Calculated properties

According to PBEsol, the Ti_Hf defect in an MIM stack of orthorhombic Hf0.5Zr0.5O2 between TiN(111) electrodes with an excess of 5.6 O/nm² (3.0 Å from the electrode's outer plane at interface 1, in the orthorhombic Hf0.5Zr0.5O2, at a site bonded to 7 O, 6.3×10¹³ per cm²) (remark: one site in one model; not checked against measurements) has a formation energy at the electrode's Fermi level (against hcp Ti and hcp Hf) of 0.50 eV.

At the optB88-vdW//rev-vdW-DF2 level, CHNH on the mixed silicon/titanium-terminated Ti5Si3 (0001) surface (remark: the same calculation in rev-vdW-DF2 missed its lab check; the program warned about an electronic state) shows a formation energy (against CH4(g), NH3(g) and H2(g)) of -0.58 eV.

According to rev-vdW-DF2, scission of AlI4* into AlI3* and I* on γ-TiAl(110) terminated by Al (remark: this method missed its lab check; a reactant or product has no intact minimum) has an activation barrier from the adsorbed reactant of 0.04 eV.

At the ωB97M-V//PBE0-D3(BJ) level, the gas-phase reaction Si(NMe2)2(OH)2 → Si(NMe2)(OH)2 + NMe2 (remark: not checked against measurements) shows a bond dissociation enthalpy at 298 K of 425.1 kJ/mol, a Gibbs energy of reaction at 298 K and 1 bar of 367 kJ/mol, a Gibbs energy of reaction at 500 K and 1 bar of 327 kJ/mol and a Gibbs energy of reaction at 700 K and 1 bar of 287 kJ/mol.

According to LAK on r2SCAN geometries, an O atom (bonded to 1 In, 1 Ga and 2 Zn; 2.55 Å from the defect) at an O vacancy (charge 0; the missing O was bonded to 1 In, 1 Ga and 2 Zn; nearest metals Ga at 1.5 Å, In at 1.9 Å, Zn at 2.4 Å, Zn at 2.5 Å and Zn at 3.6 Å) in low-density non-crystalline InGaZnO4 (mass density 5.24 g/cm³) (remark: such values missed their lab check; a learned potential made the glass) has a quadrupole coupling C_Q of ¹⁷O of 3.53 MHz.

According to r2SCAN+rVV10, the reaction SiH4 → SiH3* + H* (dissociative adsorption) on uncovered Rh(111) surface (0.99 nm² cell) (remark: not checked against measurements; other bonds change too; r2SCAN+rVV10's magnetism here may be an artefact) has a reaction energy (from the separated reactants to the product) of -3.89 eV.

According to PBEsol ΔSCF on r2SCAN+rVV10 geometries, a surface Si atom (bonded to 2 Ni, and to O and N of the adsorbate; 0.3 Å above the adsorbate-free surface's top heavy atom) beside reacted NO (split into N (on Ni and Si) and O (on Si)) on bare Pnma-NiSi(010) (shortest cell edge along b) (coverage 0.89 per nm²) (remark: its lab check passed, but had no case like this; the thin slab distorts; the surface is metastable, as it has a lower form; other products may be lower) has a core-level Si 2p3/2 binding energy (from the Fermi level, calibrated to one measured line) of 100.47 eV and a core-level Si 2p3/2 binding-energy shift (relative to the substrate's own line) of 0.70 eV.

According to r2SCAN+rVV10//rev-vdW-DF2, Al(CH3)2Cl adsorbed on Al-terminated θ-CuAl2(001) precovered with 6.8 CH3 per nm² (1.46 nm² cell) (remark: the same calculation in rev-vdW-DF2 missed its lab check on clean surfaces; the surface itself rearranges) has an adsorption energy (negative if bound) of -0.62 eV.

At the HSE06 on r2SCAN geometries level, an O atom (bonded to 3 Ga; 2.74 Å from the defect) at interstitial H (charge +1; as a hydroxyl; nearest metals Ga at 2.4 Å, Ga at 2.5 Å, Ga at 3.0 Å, Ga at 3.3 Å and Ga at 3.4 Å) in a-Ga2O3 (remark: such values missed their lab check; a learned potential made the glass) shows a quadrupole coupling C_Q of ¹⁷O of 4.16 MHz.

At the CCSD(T)//ωB97X-D3(BJ) level, the gas-phase dissociative electron attachment e⁻ + nBu → nPr⁻ + CH2 (parent molecule: butyl radical) (remark: not checked against measurements) shows a thermochemical threshold energy at 0 K of 4.18 eV.

According to scalar-relativistic r2SCAN, an isolated pair of neutral V and Tl atoms (lowest electronic state found, the interaction energy over the bare nuclei's repulsion) (remark: not checked against measurements; r2SCAN's free V atom has a configuration that isn't the lowest in CCSD(T); lacks spin-orbit coupling, which matters here) has a screening function (1.6 Å apart) of 0.000958, a screening function (1.8 Å apart) of 0.000435, a screening function (2 Å apart) of 0.000141, a screening function (2.2 Å apart) of -1.79e-05 and a screening function (2.4 Å apart) of -9.69e-05.

According to CCSD(T)//PBE0-D3(BJ), the gas-phase reaction Ge(OMe)4 + HF → GeF(OMe)3 + MeOH (remark: not checked against measurements) has a reaction enthalpy at 298 K of -19.2 kJ/mol.